First-principles data

Task: estimate the PBEsol ΔSCF on r2SCAN+rVV10 geometries result for an Al atom (bonded to O and 2 C, and to O of the surface) of intact adsorbed AlMe2(OiPr) on low-quartz SiO₂(0001), bare, siloxane-terminated (coverage = 0.70/nm2) (remark: its lab check passed, but had no case like this; its calibration, in a metal, may not carry over).
Answer: E_B(Al 2p3/2) (adsorbate-free surface E_vac = 0, calibrated to one experimental line) 79.24 eV

Q: What does HSE06 on r2SCAN geometries give for an O atom (bonded to 1 Ga and 2 Zn at 1.82 to 2.01 Å) in amorphous oxide of Ga and Zn in the atomic ratio 1:1 (pristine, quenched model 6) (remark: such values missed their lab check; a learned potential made the glass)?
A: The ¹⁷O quadrupole coupling constant (C_Q) is 3.57 MHz.

Q: What does r2SCAN meta-GGA give for a Zn(In)-Mo(In) pair in bixbyite indium oxide (#206) (ground-state configuration in each charge state) (remark: the supercell may bias an open shell's anisotropy; not checked against measurements)?
A: The min. slope of formation energy vs. (001) biaxial tensile strain across orientational variants of the defect, q = +1, E_F = VBM is 53 meV/%, the maximum dE_f/dε over defect orientations for biaxial tensile strain in the (001) plane, q = +1, E_F at the VBM is 82 meV/%, the strain derivative of the defect formation energy for uniaxial stress along [110] (tensile strain positive), charge state +1, E_F at the VBM, minimum over defect orientations is 7 meV/% and the maximum strain derivative of the defect formation energy over orientations, uniaxial tension along [110], charge state +1, Fermi level at the VBM is 40 meV/%.

Task: estimate the r2SCAN+rVV10//rev-vdW-DF2 result for the reaction Rh(EtCp)(chd)(g) + 13 HCOOH(g) → Rh(s) + 26 CO(g) + 43/2 H2(g) (chd: 1,3-cyclohexadiene) (remark: this method missed its lab check, putting depositions too far uphill).
Answer: ZPE-uncorrected reaction energy (electronic energies only) 35.14 eV, Gibbs free energy of reaction at 200 °C and 1 bar partial pressure of each gas 7.26 eV, Gibbs free energy of reaction at 300 °C and 1 bar partial pressure of each gas 2.62 eV and Gibbs free energy of reaction at 400 °C and 1 bar partial pressure of each gas -2.06 eV

Task: estimate the r2SCAN-D4/SMD//B3LYP-D4 result for the H₃PO₄-aided aqueous reaction of water with the SiO₂ model cluster Si(OH)₃-OSiH₃ that breaks the Si–O bond (3 additional explicit H₂O, etchant at 1 mol L⁻¹, associative reaction path) (remark: this method missed its lab check).
Answer: Int3 adduct free energy vs. free reactants (25 °C) 62.7 kJ mol⁻¹

Task: estimate the r2SCAN+rVV10//rev-vdW-DF2 result for the reaction CH3OH* → CH3* + OH* on Ir(211) precovered with 1.6 (MeCp) per nm² (in-plane cell area 1.82 nm²) (remark: the same calculation in rev-vdW-DF2 missed its lab check on clean surfaces' barriers; a lower path, on which other bonds change too, may exist; the clean surface's cell may differ in width).
Answer: difference in gas-referenced transition-state energy between the covered and clean surfaces (covered − clean) 0.08 eV

Task: estimate the r2SCAN meta-GGA result for an O-containing N vacancy near the interface of a SiO₂ layer on Si₃N₄ (1.8 Å into the a-Si₃N₄ from interface 1) (remark: one site in one model; not checked against measurements).
Answer: binding energy of O relative to a free O atom (positive if bound), charge state -1 before and after binding 7.85 eV, dissociation energy for release of a free O atom, E_F at midgap of a-Si₃N₄ 7.92 eV and E_b(O) at E_F = E_C of a-Si₃N₄ (vs. free O atom, E_b > 0 means bound) 7.85 eV

Task: estimate the r2SCAN meta-GGA result for a Zn atom (bonded to 4 O; 3.48 Å from the defect) at interstitial H (charge -1; as H on metal; nearest metals Zn at 1.6 Å, In at 1.9 Å, Ga at 3.4 Å, Zn at 3.5 Å and Zn at 3.5 Å) in amorphous oxide with a metal composition of In:Ga:Zn = 2:1:2 (remark: not checked against measurements; a learned potential made the glass; usually not the lowest form at this charge; without the cell's charged background, about 0.2 eV higher per unit of positive charge; with the core hole its sign may differ).
Answer: initial-state Zn 1s core-level shift (CLS) from the mean Zn binding energy in the defect-free film 0.01 eV and initial-state Zn 1s core-level binding energy shift relative to the same atom in the defect-free structure 0.08 eV

Task: estimate the ωB97X-D3(BJ) result for the gas-phase protolysis Cu(dmap)2 + HN(CH3)2 → Cu(N(CH3)2)(dmap) + Hdmap (Hdmap: 1-dimethylamino-2-propanol, dmap: 1-dimethylamino-2-propoxide).
Answer: activation entropy ΔS‡ at 298 K and 1 bar for the doublet pathway from isolated reactants -182.7 J/(mol K) and ZPE correction to the doublet barrier height measured from the isolated reactants -7.2 kJ mol⁻¹

Task: estimate the RPBE at r2SCAN's lattice result for a P(N)-Fe(Ga) pair in wurtzite gallium nitride (#186) (charge -1, Cs symmetry, local vibrational mode: the 2nd highest of 3, in a phonon gap) (remark: its lab check passed, but had no case like this).
Answer: ν_harm 454 1/cm

Task: estimate the r2SCAN on r2SCAN+rVV10 geometries result for the reaction Si-C + CH3OH → Si-OCH3 + H-C of one molecule with one Si-C bond in a-SiBCN containing 8 at.% H (Si₂₈B₂₄N₅₄C₈H₁₀ cell) (arithmetic mean across 3 typical bonds) (remark: barely checked against measurements; the glass is a bond-switching model; this glass's gap and easiest reactions may be those of defects; probably about 0.2 eV too low, to judge by coupled cluster on molecules; many such bonds gave no path; at some sites the attacked bond doesn't fully break; at some sites it includes the molecule's move from another atom, where it may react more easily).
Answer: energy barrier relative to the most stable pre-reaction complex at the bond 4.24 eV

Q: What does HSE06 on r2SCAN+rVV10 geometries give for wurtzite Al0.75Sc0.25N with Ca on 4.17% of the cation sites and Si on 4.17% of the cation sites (stress-free, one quasi-random Al32Sc12Si2Ca2N48 cell, lowest unconstrained path found for polarization reversal in 48 formula units) (remark: not checked against measurements)?
A: The barrier height for polarization switching is 72.9 meV per formula unit.

Q: What does DFT (PBEsol) give for Si hopping between interstitial positions in rhombohedral lanthanum aluminate (path: the lowest for long-range travel, charge +4) (remark: depends on the cell's size; not checked against measurements)?
A: The E_mig is 1.12 eV.

Task: estimate the r2SCAN+rVV10 result for TiO₂ in the brookite structure with substitution of 1 Ce for Ti per 16 f.u. (P1, fully optimized at zero pressure) (remark: not checked against measurements; the brookite cell's phonons weren't tested).
Answer: shortest lattice parameter 5.178 Å, middle value of the three lattice constants 5.478 Å, largest unit cell length 9.258 Å, unit-cell volume per formula unit (V/Z) 32.83 Å3 and maximum atomic displacement from ideal positions 0.42 Å

Task: estimate the r2SCAN+rVV10 result for the band of the Al-O stretch of O bonded to Al, In and Zn (mixed with the skeletal bend at Al bonded to Cl and three O; Zn-O stretch of O bonded to Al, In and Zn; the lower in wavenumber of 2 such; one mode per cell) at the reacting site after the step O-H* + O-AlCl2* → (O)2AlCl* + HCl (earlier: AlCl3 monomer binds at O-H and loses Cl as HCl) on a-InGaZnO₄ surface at a coverage of 6.9 OH/nm² (in-plane cell area of 1.2 nm²) (remark: one small patch, and a learned potential made the glass; other bonds also changed, which the equation doesn't show; the product may have lower forms).
Answer: mean length of the bonds involved in the stretch 1.802 Å, Cartesian harmonic force constant k coupling the two atoms along their bond 11.4 eV/Å² and participation of the named motion in the band 28 %

Q: What does PBE0-D3(BJ)//ωB97X-D3(BJ) give for the gas-phase dissociation Cu(acac)(NMe3) → Cu(NMe3) + acac (acac: acetylacetonato) (remark: not checked against measurements)?
A: The bond dissociation energy at 0 K is 3.94 eV.

Task: estimate the r2SCAN meta-GGA result for a Zn atom (bonded to 4 O; 3.22 Å from the defect) at an O vacancy holding one H (charge -1; as H on metal; the missing O was bonded to 3 Ga; nearest metals Ga at 1.6 Å, Ga at 1.7 Å, Ga at 2.2 Å, Zn at 3.3 Å and Ga at 3.5 Å) in amorphous Ga-Zn oxide (Ga:Zn = 2:1) (remark: such values missed their lab check; a learned potential made the glass; metals trap two of the electrons).
Answer: ⁶⁷Zn quadrupole coupling constant (C_Q) 11.4 MHz and quadrupolar asymmetry parameter η_Q 0.43

Task: estimate the DD-PBE0 on HSE06 geometries result for an Oᵢ-S(C) pair in 4H-silicon carbide (#186) (4H polytype, charge +1, spin 1/2, on the quasi-cubic site of C, about C1 symmetry, nucleus: Si with 4 C at 1.81 to 1.89 Å, 1.81 Å from the atom with the most spin) (remark: this charge is never the stable one).
Answer: atomic spin population (Voronoi partitioning) 0.018 electrons

Q: What does BEEF-vdW on rev-vdW-DF2 geometries give for an ordered monolayer of the amine C12H27N (R-NH2 → RNH2*, R = dodecyl) on clean Nb(110) (3.72 molecules per square nanometre, with 2 in the computational cell) (remark: not checked against measurements)?
A: The average reaction energy per adsorbate (uncoated surface and gas as reference, negative = favourable) is -1.43 eV and the bare-substrate work function is 4.67 eV.

Task: estimate the LAK on r2SCAN geometries result for an O atom (bonded to 2 In and 1 Ga; 2.70 Å from the defect) at an O vacancy with one H 5.5 Å away (charge +1; as H on metal; the missing O was bonded to 1 In and 2 Ga; the metals nearest to the vacant site are Ga at 1.8 Å, Ga at 2.1 Å, In at 2.3 Å, Ga at 2.8 Å and Ga at 3.3 Å) in amorphous oxide with a metal composition of In:Ga:Zn = 2:3:1 (remark: such values missed their lab check; a learned potential made the glass).
Answer: ¹⁷O quadrupole coupling constant (C_Q) 3.95 MHz

Q: What does HSE06 ΔSCF on r2SCAN+rVV10 geometries give for a C atom (in CH3; bonded to 3 H, and to Si of the surface) of reacted Pt(MeCp)Me3 (split into C8H13Pt (on Ge and Si) and CH3 (on Si)) on pristine Si₀.₅Ge₀.₅(100) with buckled dimers in a p(2×2) arrangement (coverage = 0.82/nm2) (remark: not checked against measurements; one random arrangement of the alloy; other products may be lower)?
A: The core-level C 1s binding-energy shift (relative to C bonded to 3 H and Pt in gaseous Pt(MeCp)Me3) is -0.47 eV.

Q: What does DD-PBE0 on HSE06 geometries give for Ca on Ga's site next to Zn on Ga's site in beta-Ga2O3 (C2/m) (charge -1, spin 1/2, on the Ga site with 4 O at a mean 1.84 Å and the Ga site with 6 O at a mean 2.00 Å, about C1 symmetry, nucleus: Ca with 6 O at 2.18 to 2.32 Å, part of the defect, 2.24 Å from the atom with the most spin)?
A: The C_Q(⁴³Ca) is 3.08 MHz and the atomic spin population (Voronoi partitioning) is -0.003 electrons.

Q: What does optB88-vdW//rev-vdW-DF2 give for dissociation of adsorbed SiH₃Cl into SiH₂Cl* and H* on Si-terminated CoSi₂(111) bearing 0.7 ⁱPr-DAD per nm² (1.49 nm² cell, iPr-dad: 1,4-diisopropyl-1,4-diazabutadiene) (remark: the same calculation in rev-vdW-DF2 missed its lab check on clean surfaces' barriers; the saddle is mainly another motion than the bond's breaking; the clean surface's cell may differ in width; DFT didn't follow the whole path; the clean surface's value is doubtful)?
A: The difference in gas-referenced transition-state energy between the covered and clean surfaces (covered − clean) is -0.10 eV.

Task: estimate the ωB97M-V//r2SCAN+rVV10 result for the reaction Y(HCOO)* + F* + HCOOH(g) → Y(HCOO)2* + HF(g) at a top Y atom (originally bonded to 8 F) on YF₃(010) facet (surface area of 1.66 nm² per cell) (remark: not checked against measurements).
Answer: ligand uptake energy (negative = exothermic) -0.29 eV